When Al3 Cu1 Ge2 La3 (P-62m, no. 189) is calculated with r²SCAN, the absorption cross section per unit volume of a small sphere in water from 400 to 700 nm is 12 μm²/μm³ and the absorption cross section per unit volume of a small sphere in water from 700 to 1350 nm is 3.5 μm²/μm³. When A15 V3Pd (Pm-3n) is calculated with r²SCAN, the 450 nm reflectance is 59 %, the 550 nm reflectance is 67 %, the 633 nm reflectance is 69 % and the 650 nm reflectance is 69 %. When F6 Ni1 Re1 (R-3, no. 148) is calculated with r2SCAN+U, the electron effective mass m* is 9.10 mₑ. We ran r2SCAN+rVV10 on Na2 Nd1 Pm1 Te4 (P2/m, no. 10) and found that its splitting of the top two valence bands is 0.00 eV. When ScBr2Cl (C2/m) is calculated with r2SCAN+rVV10, the elastic shear modulus is 8.5 GPa, the Young's modulus of elasticity is 21.6 GPa, the Poisson's ratio σ is 0.26, the density is 3.43 g/cc, the bulk modulus (K) is 13.9 GPa and the universal anisotropy factor AU is 2.5. When Ag1 La1 S1 Sr1 Te2 (Cmcm, no. 63) is calculated with r2SCAN+rVV10, the electron density-of-states effective mass is 0.66 mₑ, the conduction-band effective DOS at 300 K is 1.3e+19 per cm³, the gap to the next-higher conduction band is 0.33 eV, the hole effective mass mp* is 0.77 mₑ, the valence band DOS mass is 0.72 mₑ and the effective density of states for holes at T = 300 K is 1.5e+19 per cm³. We ran HSE on SrYbI4 (P2/m) and found that its calculated band gap is 3.06 eV. We ran r²SCAN on PdInSn3 (C2/m) and found that its plasma frequency is 4.04 eV, its RMS Fermi velocity is 7.03 ×10⁵ m/s, its ρλ is 22.7 ×10⁻¹⁶ Ω m², its ħω_p,min is 3.42 eV, its largest principal value of ωp is 4.61 eV and its resistivity scaling figure of merit ρλ for the best axis is 18.2 ×10⁻¹⁶ Ω m². When Ba5 Ga2 Si2 (Ima2, no. 46) is calculated with r²SCAN, the closest Ga–Si contact distance is 2.51 Å and the closest Ba–Si contact distance is 3.20 Å. When Na4MnCl6F (I-4m2) is calculated with r2SCAN+U+rVV10, the splitting between the top valence band and the next same-spin band is 0.49 eV. When Hf2 Ni1 Pt9 (P4/mmm, no. 123) is calculated with r2SCAN+SOC, the magnetocrystalline anisotropy coefficient is 0.12 MJ/m³ and the magnetic anisotropy energy (MAE) is 0.14 meV per magnetic atom. We ran r²SCAN on Cu2 La1 Pt3 (P6/mmm, no. 191) and found that its plasma frequency is 4.38 eV, its RMS Fermi velocity is 5.47 ×10⁵ m/s, its ρλ is 14.8 ×10⁻¹⁶ Ω m², its ħω_p,min is 3.91 eV, its largest principal value of ωp is 5.20 eV and its resistivity scaling figure of merit ρλ for the best axis is 11.3 ×10⁻¹⁶ Ω m². We ran HSE on F5 Pd1 Rb1 (Imma, no. 74) and found that its calculated band gap is 2.08 eV. When Ga2 H2 Sr1 (P-3m1, no. 164) is calculated with r²SCAN, the average Bader charge of Sr is 1.48 e, the average Bader charge of Ga is -0.17 e and the average Bader charge of H is -0.57 e. We ran r²SCAN on Cu1 Sc1 Si1 (P63mc, no. 186) and found that its bare conduction-electron plasma energy Ep is 1.84 eV, its minimum unscreened plasma energy over polarizations is 1.19 eV, its lowest-energy plasmon is 15.87 eV, its solar absorptance of an opaque sample is 48 %, its T_vis of a 10 nm film is 18 % and its hyperbolic bandwidth is 0.00 eV. We ran r²SCAN on C3 Si3 Ta4 Ti2 (C2/c, no. 15) and found that its closest Ti–C contact distance is 2.14 Å, its closest Ta–C contact distance is 2.18 Å and its closest Ti–Si contact distance is 2.62 Å.